Computed values

According to r2SCAN0, PbCsGeO3F (space group P-6m2) has a calculated smallest valence-to-conduction band gap at the same k-point of 5.538 eV.
According to GW (G0W0 from r2SCAN), C4H12I4N2 (space group P-1) (at 9 GPa) has a calculated smallest valence-to-conduction band gap at the same k-point of 3.199 eV.
According to HSEsol, CSe2 (space group P42/mnm) (at 4.5 GPa) has a calculated smallest valence-to-conduction band gap at the same k-point of 2.103 eV.
According to CAM-B3LYP, Zn4O3S (space group I-42m) has a calculated smallest valence-to-conduction band gap at the same k-point of 5.269 eV.
According to SCAN, KNa2VO4 (space group I-42m) has a calculated smallest valence-to-conduction band gap at the same k-point of 4.386 eV.
At the DD-RSH-CAM+SOC level, C28H32CdO9 (space group C2) (at 1.5 GPa) shows a calculated smallest valence-to-conduction band gap at the same k-point of 5.205 eV.
According to optB86b-vdW, CuBiTe3 (space group Cmc21) has a calculated smallest valence-to-conduction band gap at the same k-point of 0.349 eV.
At the evGW0@r2SCAN level, Li2Bi2O2SSe (space group P4mm) shows a calculated smallest valence-to-conduction band gap at the same k-point of 2.675 eV.
According to HSE06+D3(BJ), C10H12N2O4 (space group P-1) has a calculated smallest valence-to-conduction band gap at the same k-point of 5.330 eV and a hole effective mass (harmonic mean over directions) of 2.053 mₑ.
According to HISS, Ge3STe2 (space group Cm) has a calculated smallest valence-to-conduction band gap at the same k-point of 1.308 eV and a hole effective mass (harmonic mean over directions) of 0.337 mₑ.
According to HSE06+D3(BJ), C8H6N2O2Se4 (space group P-1) (+1.6% biaxial strain in the (100) plane, other dimensions held) has a calculated smallest valence-to-conduction band gap at the same k-point of 1.424 eV and a hole effective mass (harmonic mean over directions) of 0.574 mₑ.
At the HSE06 level, Ge2Bi2S2Te3 (space group R3m) (-0.8% biaxial strain in the (0001) plane) shows a calculated smallest valence-to-conduction band gap at the same k-point of 1.062 eV.
According to PBEsol, AuCuTl2I6 (space group I4/mmm) (on the lattice of Cs2CuAuI6) has a calculated smallest valence-to-conduction band gap at the same k-point of 0.486 eV.
According to PBEsol, ZrLa2MgO6 (space group R-3) (+1% biaxial strain in the (0001) plane) has a calculated smallest valence-to-conduction band gap at the same k-point of 4.168 eV.
According to HSE06, NaBrF2 (space group R-3m) (at 15 GPa) has a calculated smallest valence-to-conduction band gap at the same k-point of 2.290 eV.
At the AM05 level, Ti3SrO7 (space group P21/m) (-1% uniaxial strain along [100]) shows a calculated smallest valence-to-conduction band gap at the same k-point of 2.795 eV.
At the PBEsol+D3 level, Cd7STe6 (space group I-4m2) (on the lattice of Hg7STe6) shows a calculated smallest valence-to-conduction band gap at the same k-point of 0.573 eV.
At the DD-r2SCANH+SOC level, InScS2 (space group P63/mmc) (+1% biaxial strain in the (10-10) plane, other dimensions held) shows a calculated smallest valence-to-conduction band gap at the same k-point of 2.409 eV.
According to HSE06, AgLuBaS2Te (space group Cmcm) has a calculated smallest valence-to-conduction band gap at the same k-point of 1.578 eV.
According to HSE06, Ta2BaSb2O11 (space group Cm) has a calculated smallest valence-to-conduction band gap at the same k-point of 4.274 eV.
According to PBEsol, SnSrOSe2 (space group P212121) has a calculated smallest valence-to-conduction band gap at the same k-point of 1.346 eV.
According to HSE06+D3, Si2HCl5 (space group P21/c) (+2.4% uniaxial strain along [001]) has a calculated smallest valence-to-conduction band gap at the same k-point of 6.198 eV.
At the HSE12 level, In7AlN8 (space group Amm2) shows a calculated smallest valence-to-conduction band gap at the same k-point of 1.278 eV.
At the LDA level, NbLiO3 (space group P4mm) shows a calculated smallest valence-to-conduction band gap at the same k-point of 2.656 eV. As measured, NbLiO3 (R3c) has a smallest direct gap of 4.0 eV (single crystal, 298 K, direct transition).
According to r2SCAN, PbS (space group Amm2) has a calculated smallest valence-to-conduction band gap at the same k-point of 0.726 eV. Experimentally, PbS (rocksalt, Fm-3m) has a smallest direct gap of 0.41 eV (300 K).
At the DD-r2SCANH level, C14H12O8S4 (space group P-1) (+0.5% uniaxial strain along [001]) shows a calculated smallest valence-to-conduction band gap at the same k-point of 2.773 eV.
According to PBEsol, B6P5As (space group Cm) (+1.12% shear strain between [001] and [010]) has a calculated smallest valence-to-conduction band gap at the same k-point of 1.212 eV.
At the LAK level, Nb2Ag2MgBaO8 (space group P-3) shows a calculated smallest valence-to-conduction band gap at the same k-point of 3.449 eV.
According to LAK, Cu4Mg2SiGeS6Se2 (space group Cm) has a calculated smallest valence-to-conduction band gap at the same k-point of 1.421 eV.
At the HSE06 level, ZnO2 (space group Pa-3) (-1.5% uniaxial strain along [111]) shows a calculated smallest valence-to-conduction band gap at the same k-point of 4.600 eV, a strain energy of 1.439 meV/atom and a tension-positive uniaxial stress of -2.805 GPa.
According to HSE06, AlAsO4 (space group C2221) (-1% biaxial strain in the (001) plane) has a calculated smallest valence-to-conduction band gap at the same k-point of 6.217 eV and a hole effective mass (harmonic mean over directions) of 2.730 mₑ.
According to PBEsol, ZrMg2SiO6 (space group R3) has a calculated smallest valence-to-conduction band gap at the same k-point of 4.761 eV.